First-principles data

Calculations on Hg-site In in Cs2HgF5 in No. 123 (1 in 4) with HISS (remark: doubtful: the cells may differ in a second way, such as a distortion that only some of them made, so their differences needn't come from the stated change) yield a density of states within about 0.4 eV of the Fermi level of 0.182 states/eV per atom. Calculations on a neutral N vacancy (site 2 of 3) in ZrTi7N8 in Cmmm (32-atom cell) with HISS yield a density of states within about 0.4 eV of the Fermi level of 0.325 states/eV per atom. With r2SCAN+D3(BJ)-ATM, we obtain for C-site Si in TiNbGaC in No. 187 (12.5% Si) a density of states within about 0.4 eV of the Fermi level of 0.339 states/eV per atom. With PBEsol, we obtain for Hf2Nb16C15 in No. 1 (close pair) a density of states within about 0.4 eV of the Fermi level of 0.307 states/eV per atom. With r2SCAN, we obtain for neutral antisite Ga on the Hf sublattice (site 1 of 2) in Hf4GaAsN2 in No. 187 (32-atom cell) a density of states within about 0.4 eV of the Fermi level of 0.303 states/eV per atom. Calculations on Ti-site Zr (site 2 of 3) in ordered Hf0.25Ti0.75N in No. 12 (1 in 18) with r2SCAN yield a density of states within about 0.4 eV of the Fermi level of 0.400 states/eV per atom. Calculations on Hf3TiN in No. 38 with optB86b-vdW yield a density of states within about 0.4 eV of the Fermi level of 0.782 states/eV per atom. Calculations on Ba3PbV2O8 in No. 38 with PBEsol yield a density of states within about 0.4 eV of the Fermi level of 0.348 states/eV per atom, a spin polarisation near the Fermi level of 72.14 %, a largest spin moment on one atom of 0.645 μB and an energy of mixing from Ba2VO4 and Pb2VO4 in the I4/mmm structure of -2.819 meV/atom. With r2SCAN, we obtain for Ge-site Ga (4-fold site) in Sr2Au4Ge3As in No. 21 (1 in 9) a density of states within about 0.4 eV of the Fermi level of 0.366 states/eV per atom. With HSE06, we obtain for Co-site Sb in dicobalt carbide in No. 58 (1 in 16) a density of states within about 0.4 eV of the Fermi level of 0.397 states/eV per atom. Calculations on Lu substituting for Y in YCo2Ga2 in I4/mmm (1 in 5) with HSE06 yield a density of states within about 0.4 eV of the Fermi level of 0.349 states/eV per atom. Calculations on a neutral Fe vacancy (site 2 of 3) in Fe3Co in No. 129 (32-atom cell) with r2SCAN yield a density of states within about 0.4 eV of the Fermi level of 0.484 states/eV per atom, a spin polarisation near the Fermi level of -47.35 %, a net spin moment of the cell of 76.81 μB and a largest spin moment on one atom of 3.005 μB. With PBEsol, we obtain for a neutral Au-on-Pd antisite in Pd6AuSn12 in R-3 (38-atom cell) (remark: doubtful) a density of states within about 0.4 eV of the Fermi level of 0.471 states/eV per atom. Calculations on Zr4IrGa in No. 97 with LAK yield a density of states within about 0.4 eV of the Fermi level of 0.935 states/eV per atom. With HISS, we obtain for a neutral In vacancy in Mg6In2N in No. 225 (72-atom cell) a density of states within about 0.4 eV of the Fermi level of 0.328 states/eV per atom. With HSE06, we obtain for Br-site Se in palladium bromide in No. 136 (6.25% Se) a density of states within about 0.4 eV of the Fermi level of 0.215 states/eV per atom.